Task: estimate the HSE06 on r2SCAN geometries result for an O atom (bonded to 1 Ga and 2 Zn; to 1 Ga and 3 Zn without the defect; 2.10 Å from the defect) at an O vacancy (charge +2; the missing O was bonded to 1 Ga and 2 Zn; nearest metals Zn at 2.3 Å, Zn at 2.4 Å, Zn at 2.9 Å, Ga at 3.0 Å and Ga at 3.1 Å) in amorphous indium gallium zinc oxide with an atomic ratio of In:Ga:Zn = 1:3:6 (remark: such values missed their lab check; a learned potential made the glass; includes a lasting rearrangement of the glass).
Answer: quadrupole coupling C_Q of ¹⁷O -4.88 MHz

Task: estimate the HISS result for interstitial H near the interface of Al2O3 on cation-terminated In0.5Ga0.5As(001) (7.3 Å into the In0.5Ga0.5As from interface 1, the upper cation-terminated (001) face of In0.5Ga0.5As against Al2O3, bonded to 1 As at charge +1, bonded to 1 Ga at charge -1) (remark: one site in one model; a metastable level in HSE06; the same calculation in HSE06 missed its lab check).
Answer: transition level above valence band of In0.5Ga0.5As (0/-1) 0.67 eV

Task: estimate the HSE06 result for Pt on Si's site next to Sn on Si's site in diamond cubic Si (Fd-3m) (charge +1, spin 1/2, about Cs symmetry, nucleus: Si with 3 Si at 2.33 to 2.36 Å and 1 Sn at 2.55 Å, 6.22 Å from the atom with the most spin).
Answer: net spin on the atom (in its Voronoi cell) 0.032 electrons, net s spin on the atom (in its PAW sphere) 0.001 electrons and net p spin on the atom (in its PAW sphere) 0.014 electrons

Q: What does RPBE//rev-vdW-DF2 give for the reaction CHC* → CH* + C* on Ru/Si-terminated CsCl-type RuSi(110) precovered with 14.4 Si per nm² (surface cell area 0.97 nm²) (remark: not checked against measurements; an adsorbed state may be short-lived; the surface itself rearranges)?
A: The reaction energy (each species adsorbed separately) is -0.98 eV.

Q: What does DD-PBE0 on HSE06 geometries give for a native O interstitial next to Ti at the Hf position in polar orthorhombic HfO2 (Pca2_1, #29) (q = +1, S = 1/2, approximately C1 symmetry) (remark: this charge is never the stable one; the electron may be partly the host's own)?
A: The net spin on all the Hf atoms is 0.00 electrons, the net spin on all the O atoms is 1.01 electrons and the net spin on all the Ti atoms is -0.01 electrons.

Task: estimate the HSE06 on r2SCAN geometries result for an O atom (bonded to 2 In, 1 Ga and 1 Zn; to 2 In and 1 Ga without the defect; 3.23 Å from the defect) at an O vacancy (charge +2; the missing O was bonded to 2 In and 1 Ga; nearest metals In at 2.0 Å, Ga at 2.1 Å, Ga at 2.5 Å, In at 2.7 Å and Ga at 3.3 Å) in amorphous InGaZnO4 (cooled at 3 K/ps) (remark: such values missed their lab check; a learned potential made the glass).
Answer: quadrupole coupling C_Q of ¹⁷O -2.58 MHz

Task: estimate the RPBE//rev-vdW-DF2 result for the elementary step SiCl3OC(CH3)(CHC(CH3)(O))(ads) → SiCl2OC(CH3)(CHC(CH3)(O))(ads) + Cl(ads) on ScSi(010) with Sc/Si termination, indexed with axes c < a < b (remark: not checked against measurements; a lower, chelated state may have been missed).
Answer: reaction energy (each species adsorbed separately) -2.28 eV

Q: What does r2SCAN on HSE06 geometries give for B on N's site next to C on N's site in h-BN (P63/mmc) (at the measured lattice, charge 0, spin 1/2, about C1 symmetry, nucleus: B with 2 N at 1.45 to 1.48 Å and 1 C at 1.61 Å, 3.36 Å from the atom with the most spin)?
A: The quadrupole coupling eQVzz/h of ¹¹B is 3.51 MHz and the net spin on the atom (in its Voronoi cell) is 0.042 electrons.

Q: What does r2SCAN give for an O atom (neighbours Ga at 1.90 Å (which has 3 O), Ga at 1.99 Å (6 O), Ga at 2.01 Å (4 O), Ga at 2.24 Å (5 O); 2.77 Å from the defect) at an O vacancy holding one H (charge 0; as H on metal; the missing O was bonded to 3 Ga; nearest metals Ga at 2.0 Å, Ga at 2.1 Å, Ga at 2.1 Å, Ga at 3.0 Å and Ga at 3.2 Å) in amorphous Ga2O3 (remark: not checked against measurements; a learned potential made the glass; this form is never the stable one in HSE06)?
A: The isotropic ¹⁷O hyperfine coupling is -59.2 MHz, the principal ¹⁷O hyperfine value (smallest in size) is -47.0 MHz, the principal ¹⁷O hyperfine value (middle in size) is -47.3 MHz and the principal ¹⁷O hyperfine value (largest in size) is -83.4 MHz.

Q: What does B2GP-PLYP-D3(BJ)//ωB97X-D3(BJ) give for the gas-phase dissociative ionization e⁻ + SbMe2(NEt2) → SbMe(NEt2) + CH3⁺ + 2 e⁻ (remark: not checked against measurements)?
A: The thermochemical threshold energy at 0 K is 12.13 eV.

Task: estimate the r2SCAN+rVV10 result for In2S3 (monolayer, structure type α-In2Se3) (at -1% biaxial strain, in a form with sixfold metals and the middle anion off-centre, on the polar form's lattice) (remark: not checked against measurements).
Answer: energy relative to the polar form -54.99 meV per 5-atom cell

Task: estimate the G0W0@ωB97X-D3(BJ)//ωB97X-D3(BJ) result for gaseous GeMe3(Me-amd) (name: (N,N'-dimethylacetamidinato)trimethylgermane).
Answer: binding energy of occupied level 7 (counted from the highest, with levels of like energy grouped) 13.5 eV, binding energy of occupied level 8 (counted from the highest, with levels of like energy grouped) 13.7 eV, binding energy of occupied level 9 (counted from the highest, with levels of like energy grouped) 14.0 eV, binding energy of occupied level 10 (counted from the highest, with levels of like energy grouped) 14.0 eV, binding energy of occupied level 11 (counted from the highest, with levels of like energy grouped) 14.6 eV and binding energy of occupied level 12 (counted from the highest, with levels of like energy grouped) 15.1 eV

Task: estimate the DD-PBE0 on HSE06 geometries result for Li at the Ga position next to As at the N position in GaN (charge +1, spin 1/2, about C1 symmetry, nucleus: Ga with 4 N at 1.90 to 1.97 Å, 3.22 Å from the atom with the most spin) (remark: a lower, rearranged state exists; the isotropic part lacks core polarization).
Answer: isotropic ⁶⁹Ga hyperfine coupling a -22.2 MHz and axial ⁶⁹Ga hyperfine coupling b (A∥ = a + 2b) -0.54 MHz

Q: What does ωB97M-V/SMD//B3LYP-D4 give for the aqueous cleavage of the Si-Ge bond of SiH2(GeH3)-GeH3 (a cluster model of SiGe) by HF with acetic acid (3 further explicit waters, etchant at 1 mol/L, its parts already together, associative path) (remark: this method missed its lab check)?
A: The Gibbs energy of the reactant complex relative to the separated reactants (25 °C) is 30.1 kJ/mol.

Q: What does TASK give for interstitial H near the interface of nitrided SiO2 on Si0.75Ge0.25(110) strained to Si (0.5 Å into the amorphous SiO2 from interface 1, bonded to 1 N at charge +1, bonded to 1 Si at charge -1) (remark: one site in one model; a metastable level in HSE06; the H stays a proton, with its electrons on the stack's own atoms; the same calculation in HSE06 missed its lab check)?
A: The transition level above valence band of Si0.75Ge0.25 (0/-1) is 0.28 eV.

Task: estimate the r2SCAN result for a Zn atom (bonded to 4 O at 1.89 to 2.17 Å) in a-InZnO (In:Zn = 2:1) (non-defective cell, melt-quench realization 7) (remark: such values missed their lab check; a learned potential made the glass; the sign means little, as η is near 1).
Answer: quadrupole coupling C_Q of ⁶⁷Zn 27.6 MHz and field-gradient asymmetry η 0.96